First-principles data

rigid-ion Morse (force field) run on Zn5MgO6 in Cm, No. 8, uniaxially strained by +2.4% along [100] finished: strain energy E_s = 2.107 meV/atom, uniaxial stress (tension positive) = 2.454 GPa
MACE-MPA-0 (machine-learned potential) run on tetragonal TiBaO3 in P4mm, No. 99, biaxial ε_∥ = -0.5%, (100) plane finished: strain energy E_s = 0.377 meV/atom, average in-plane normal stress (+ tensile, − compressive) = -0.919 GPa
PBE+D3(BJ)-ATM run on SnZrO3 in R3m, +1% biaxial strain in the (0001) plane finished: calculated minimum direct energy gap = 2.749 eV
WC run on 2H-CuGaO2 in P63/mmc, -1.5% biaxial strain in the (0001) plane, other dimensions held finished: calculated bandgap energy = 1.02 eV; vs lab value: unstrained CuGaO2 (delafossite): optical gap 3.6 eV (direct absorption edge)
DFT-PBE run on InAl3N4 in P3m1, at 6 GPa finished: hole eff. mass (directional harmonic avg.) = 0.754 m0
DFT-PBEsol run on AlBNAs in R3m, No. 160 finished: atomic volume = 12.4 Å³ per atom
DFT-PBEsol run on HfTe2 in P-3m1, No. 164 finished: electronic density of states near the Fermi level (within about 0.2 eV) = 0.305 states/eV per atom, ⟨v_F⟩ = 5.240 10⁵ m/s
PET-OMat-S (machine-learned potential) run on VNbTa4C4 in C2/m, No. 12 finished: atomic volume = 12.5 Å³ per atom
DFT (LDA) run on VCoB2 in I-4m2, on the lattice of MnCoB2 finished: electronic density of states near the Fermi level (within about 0.2 eV) = 0.458 states/eV per atom
DFT-r2SCAN run on hexagonal NiSb, biaxial ε_∥ = -1%, (0001) plane finished: unit-cell parameter a = 3.887 angstrom, c lattice constant = 5.174 angstrom, ρ_calc = 8.854 g cm⁻³, ⟨d_NN⟩ = 2.588 angstrom, minimum first-shell coordination distance d_min of Ni = 2.587 angstrom, longest Ni–X distance (X = first-shell neighbor) = 2.590 angstrom; vs lab value: unstrained NiSb (breithauptite, P63/mmc): density 8.639 g/cm³ (X-ray density); unstrained NiSb (breithauptite, niccolite type, P63/mmc): a = 3.942, c = 5.155 Å (298 K, X-ray diffraction)
SCAN run on BaSb2 in Pa-3, No. 205 (remark: doubtful: it includes the strain energy of another functional's geometry) finished: ΔE (vs. P21/m phase) = 542.0 meV/atom
PET-MAD-S 1.6 (machine-learned potential) run on Cu3BrI2 in Cm, No. 8, Cm ordering finished: isotropic shear modulus μ (Hill approximation) = 13.93 GPa, modulus of elasticity (Hill average) = 38.11 GPa, highest Gamma-point phonon wavenumber of the calculated cell = 167.6 cm-1, energy relative to the Imm2 ordering = 3.031 meV/atom
PET-OMAD-S (machine-learned potential) run on B2Al5As5Sb2 in R3m finished: bulk modulus K = 75 GPa
PET-OMat-S (machine-learned potential) run on MnFePt6 in P4/mmm finished: formation energy = -0.29 eV/atom
PW91 run on hcp Co, biaxial ε_∥ = +0.8%, (0001) plane (remark: doubtful) finished: ⟨v_F⟩ = 3.317 10⁵ m/s
DFT-PBEsol run on AlInSb2 in P3m1, No. 156, biaxial ε_∥ = +0.5%, (0001) plane finished: strain energy E_s = 0.507 meV/atom, average in-plane normal stress (+ tensile, − compressive) = 0.510 GPa